Co at the Σ5 (210)[001] symmetric tilt grain boundary in bcc Nb, most stable interstitial site, one solute atom per 0.98 nm²
functional: r2SCAN
remark: this method missed its lab check; the two sides sheared, so it depends on the coverage
segregation energy relative to a substitutional site in bulk Nb (negative = favorable segregation): -0.62 eV